crystal  space group  functional  remark  mean electron effective mass [m_e]
ordered PbS0.25Se0.5Te0.25  I-42m  TM  -  0.45
C7H7ClO4  P-1  rVV10  doubtful  6.72